Calculated properties

Within rev-vdW-DF2, the band of the antisymmetric deformation of CH3 bonded to Si (4 modes per cell) at the reacting site after the step O-H* + SiMe3(NC4H8) → O-SiMe2(NC4H8)* + CH4 on hydroxylated α-cristobalite SiO₂(101) (single silanols, 4.9 OH/nm²) (cell area 1.6 nm²) (remark: such values missed their lab check in r2SCAN+rVV10; the product may have lower forms) is found to have an intensity-weighted average harmonic wavenumber of 1408 cm^-1.
Within PBEsol at r²SCAN's lattice, a C_O-Hᵢ pair in polar orthorhombic hafnium(IV) oxide (space group Pca2₁) (charge +1, at a 3-fold site of O, C1 symmetry, local vibrational mode: the highest of 4, mainly a stretch of C-H) is found to have a harm. freq. of 2925 cm^-1.